DFT results

| compound | system | method | remark | reaction energy with the products still adsorbed, referenced to the separated reactants [eV] |
|---|---|---|---|---|
| amorphous HfO2 with 6.7 OH per nm² | reaction MoCl5 → MoCl4* + Cl* at a full inhibitor layer of butanethiol (bound by BuSH + OH* → C4H9S* + H2O; 3.3 per nm²), 1.19 nm² cell | HSE06-D3(BJ)//r2SCAN+rVV10 | not checked against measurements; one patch of a glass that a learned potential made; other bonds change too | -0.97 |